r²SCAN+rVV10 gives a sheet of Hf2TaS3Te3 (Cm) (2 layers) (remark: doubtful) a work function of 4.72 eV. r2SCAN gives a (100)-oriented surface of Al$_{4}$Cr$_{3}$ (I4/mmm) (6.0 Å film) (remark: doubtful: the cells may be in different spin or electronic states, so their differences needn't come from the stated change) a work function of 4.08 eV. rev-vdW-DF2 gives a (010)-oriented surface of SnPdZr (Pnma) (9.0 Å film) a work function of 4.55 eV. PBEsol predicts that the (010) surface of InAuNiSn (C2/m) (10.3 Å film) has a work function of 4.56 eV. HSE03 predicts that a (100)-oriented surface of IrMgGe (P4/nmm) (12.2 Å film) has a work function of 4.35 eV. HSE06 gives the (010) surface of Pd5Au4Ag2 (P-1) (4.8 Å film) a work function of 5.11 eV. rMGGAC gives a (100)-oriented surface of GaPd$_{2}$Sr$_{2}$ (Immm) (4.3 Å film) a work function of 2.41 eV. r²SCAN+SOC predicts that a (11-20)-oriented surface of Pt$_{2}$YMgSi$_{2}$ (P-3m1) (10.5 Å film) has a work function of 4.24 eV. r2SCAN gives a (100)-oriented surface of AgKF$_{5}$ (C2/m) (12.7 Å film) a work function of 8.90 eV. r²SCAN+D3(BJ)+SOC predicts that a (10-10)-oriented surface of Cu$_{2}$Pd$_{6}$Ge (P-62m) (12.5 Å film) has a work function of 4.72 eV. HISS+SOC predicts that the (110) surface of CuGaGe (F-43m) (10.2 Å film) has a work function of 4.60 eV. PBEsol predicts that the (110) surface of NiCuAl2 (Fm-3m) (6.2 Å film) has a work function of 4.74 eV. HSE06 predicts that a (11-20)-oriented surface of Co$_{2}$RhLa$_{6}$ (P-31m) (7.0 Å film) has a work function of 2.59 eV. r2SCAN gives the (10-10) surface of UAu2 (P6/mmm) (8.3 Å film) (remark: not the ground state) a work function of 4.65 eV. PBEsol gives a (100)-oriented surface of AlAg$_{3}$La (I4mm) (8.6 Å film) a work function of 3.60 eV. PBEsol gives the (101) surface of BaCaPt (P4/nmm) (12.2 Å film) a work function of 3.09 eV. HSE06 predicts that a (100)-oriented surface of CuRu$_{2}$O$_{6}$ (P4$_{2}$/mnm) (4.5 Å film) has a work function of 6.86 eV. LDA predicts that a (100)-oriented surface of Zn$_{2}$Zr$_{4}$S (C2/m) (13.3 Å film) has a work function of 3.89 eV. GAM predicts that a (100)-oriented surface of CoHfGe$_{2}$ (P4/nmm) (11.3 Å film) has a work function of 4.11 eV. HSE06 gives a (0001)-oriented surface of FeNi$_{3}$ (P6$_{3}$/mmc) (8.0 Å film) (remark: doubtful: the result may have an error that comes from the set-up or the analysis) a work function of 4.71 eV. PBEsol gives the (110) surface of Ca3Mg4La (P4/mmm) (11.1 Å film) a work function of 3.14 eV. HISS gives a (001)-oriented slab of Ni$_{2}$PtCo$_{2}$ (about 8 Å thick ({110} on the underlying tetragonal axes), with Mn for the outermost Co) a work function of 3.24 eV. HSE06 gives a (11-20) film of BaAg2Al (about 11 Å thick (on the ordered crystal's own axes), with Au for the outermost Ag) a work function of 3.24 eV. PBEsol predicts that a (11-20) film of Zr4CSb2As (about 7 Å thick) has a work function of 4.01 eV. r2SCAN predicts that a (110)-oriented surface of Al$_{3}$FeMn$_{2}$ (P4/mmm) (6.0 Å film) (remark: doubtful) has a work function of 4.65 eV. r2SCAN predicts that a (100)-oriented surface of NbYAsO (P4/nmm) (3.9 Å film) has a work function of 4.30 eV. LDA gives a (11-20)-oriented slab of Bi$_{2}$AuAs (about 10 Å thick (on the ordered crystal's own axes)) a work function of 4.46 eV. PBEsol gives a (10-10)-oriented slab of Zn$_{6}$Zr$_{2}$Sc (about 13 Å thick ({11-20} on the underlying hexagonal axes)) a work function of 4.44 eV. HSE06 predicts that a (0001)-oriented surface of AlFe$_{2}$ (P-3m1) (5.1 Å film) has a work function of 4.26 eV. PBEsol gives a (100)-oriented surface of Al$_{5}$NiCo$_{2}$ (I4mm) (7.9 Å film) a work function of 4.59 eV. PBEsol gives a (001)-oriented surface of Pb$_{2}$RuNaO$_{6}$ (P2$_{1}$/c) (16.1 Å film) (remark: doubtful) a work function of 4.45 eV. r²SCAN+rVV10 predicts that a (100)-oriented surface of ZnCo$_{2}$Sc$_{2}$ (Immm) (11.8 Å film) has a work function of 3.90 eV.